According to non-spin-polarized r²SCAN+rVV10//rev-vdW-DF2, SiClF$_{2}$* → SiF$_{2}$* + Cl* on the (110) surface of Mo$_{5}$Si$_{3}$ (remark: the same calculation in rev-vdW-DF2 missed its lab check; these minima needn't be the lowest) has an E$_{a}$ (forward, from the last local minimum before the TS) of 0.371 eV and an E$_{TS}$ − E(local minimum just after the TS) of 0.328 eV.
At the non-spin-polarized r²SCAN+rVV10//rev-vdW-DF2 level, the reaction Al(CH3)* → Al* + CH3* on D023-ZrAl3(110) (remark: the same calculation in rev-vdW-DF2 missed its lab check; these minima needn't be the lowest) shows an E$_{a}$ (forward, from the last local minimum before the TS) of 0.896 eV and an E$_{TS}$ − E(local minimum just after the TS) of 0.333 eV.
At the non-spin-polarized r²SCAN+rVV10//rev-vdW-DF2 level, the reaction CHC(O)CC(CH)O* → CHC(O)CCO* + CH* on Ir(100) (remark: the same calculation in rev-vdW-DF2 missed its lab check; these minima needn't be the lowest) shows an E$_{a}$ (forward, from the last local minimum before the TS) of 0.827 eV and an E$_{TS}$ − E(local minimum just after the TS) of 1.051 eV.
At the non-spin-polarized r²SCAN+rVV10//rev-vdW-DF2 level, the reaction HfH(cyclo[CCHCHCHCH])(NH)Cl* → Hf(cyclo[CCHCHCHCH])(NH)Cl* + H* on HfN(100) (remark: the same calculation in rev-vdW-DF2 missed its lab check; these minima needn't be the lowest) shows an E$_{a}$ (forward, from the last local minimum before the TS) of 0.630 eV and an E$_{TS}$ − E(local minimum just after the TS) of 0.042 eV.